Simulation summary

[r2SCAN molecular dynamics] InGaZnO4, recoiling O atom, layered, Ga/Zn-ordered structure, axes b < a < c, bonded to 1 Ga and 3 In, 182-atom cell at 0 K, kicked along [-0.05 1 0.05], 39° from pointing at a bonded neighbour, on a line that passes 0.5 Å from the O atom 3.3 Å ahead, one trajectory after a recoil of 15.7 eV (remark: may be off, as a trajectory didn't conserve energy well): In–In distance of closest approach in the simulation cell = 3.09 Å, In–O distance of closest approach in the simulation cell = 1.63 Å, In–Zn distance of closest approach in the simulation cell = 3.11 Å, O–O distance of closest approach in the simulation cell = 1.32 Å, O–Zn distance of closest approach in the simulation cell = 1.64 Å, Zn–Zn distance of closest approach in the simulation cell = 2.81 Å